Computed values

[ωB97M-V/SMD//B3LYP-D4] HF-induced Si-Si cleavage of the SiGe model cluster SiH(GeH3)2-SiH3 in water, 3 further explicit waters, etchant at 1 mol/L, direct path with no adduct (remark: this method missed its lab check): gas-phase electronic contribution to the activation free energy at 25 °C = 127.7 kJ/mol, solvation contribution to the Gibbs free energy of activation (implicit solvent, 25 °C) = -48.8 kJ/mol, ΔZPVE term in ΔG‡ (25 °C) = -5.8 kJ/mol, thermal enthalpy contribution to the Gibbs free energy of activation at 25 °C = 4.2 kJ/mol, entropy correction (-TΔS) to the Gibbs activation energy at 25 °C = 41.8 kJ/mol
[ωB97M-V/SMD//B3LYP-D4] aqueous cleavage of the Hf-N bond of Hf(NH2)3-NHHf(NH2)3 (a cluster model of a nitrogen-rich nitride of Hf) by F⁻, 3 further explicit waters, etchant at 1 mol/L, a path on which the metal first binds the new group (remark: this method missed its lab check; the metal has fewer neighbors than in many solids, so may react far more easily than its film; the metal may hold too few waters; ωB97M-V's barriers on metals are below measured ones; forms with a further bridge, which can be much lower, were left out): gas-phase electronic contribution to the activation free energy at 25 °C = -0.7 kJ/mol, solvation contribution to the Gibbs free energy of activation (implicit solvent, 25 °C) = 45.3 kJ/mol, ΔZPVE term in ΔG‡ (25 °C) = -7.4 kJ/mol, thermal enthalpy contribution to the Gibbs free energy of activation at 25 °C = 0.9 kJ/mol, entropy correction (-TΔS) to the Gibbs activation energy at 25 °C = -3.0 kJ/mol
[ωB97M-V/SMD//B3LYP-D4] aqueous oxidation of the Si-P bond of SiH2(OH)-PH2 (a cluster model of phosphorus-doped silicon) by peracetic acid, 3 further explicit waters, etchant at 1 mol/L, multistep oxidation (remark: this method missed its lab check; B3LYP-D4 and ωB97M-V disagree, so the saddle may be misplaced): gas-phase electronic contribution to the activation free energy at 25 °C = 32.5 kJ/mol, solvation contribution to the Gibbs free energy of activation (implicit solvent, 25 °C) = 11.5 kJ/mol, ΔZPVE term in ΔG‡ (25 °C) = 1.3 kJ/mol, thermal enthalpy contribution to the Gibbs free energy of activation at 25 °C = 1.3 kJ/mol, entropy correction (-TΔS) to the Gibbs activation energy at 25 °C = 46.9 kJ/mol
[ωB97M-V/SMD//B3LYP-D4] aqueous cleavage of the Si-N bond of Si(OPO(OH)2)(OH)2-NHSiH3 (a cluster model of nitride in phosphoric acid) by H3PO4, 3 further explicit waters, etchant at 1 mol/L, associative path (remark: this method missed its lab check; ωB97M-V's Si-N barriers are far below those from measured etch rates): gas-phase electronic contribution to the activation free energy at 25 °C = 97.4 kJ/mol, solvation contribution to the Gibbs free energy of activation (implicit solvent, 25 °C) = -61.5 kJ/mol, ΔZPVE term in ΔG‡ (25 °C) = -4.1 kJ/mol, thermal enthalpy contribution to the Gibbs free energy of activation at 25 °C = -1.9 kJ/mol, entropy correction (-TΔS) to the Gibbs activation energy at 25 °C = 3.0 kJ/mol